Simulation summary

| crystal | system | functional | shortest bond length from Co to the ligand's carboxyl O [Å] | longest bond length from Co to the ligand's carboxyl O [Å] | bond length from Co to hydroxide [Å] | shortest bond length from Co to water [Å] | longest bond length from Co to water [Å] |
|---|---|---|---|---|---|---|---|
| aqueous [Co(C2O4)(OH)(H2O)3] | octahedral, singlet, ligand bound by 2 carboxyl O; ligand, in any protonation state: oxalate | B3LYP-D4/C-PCM with no outer waters | 1.879 | 1.884 | 1.844 | 1.961 | 1.997 |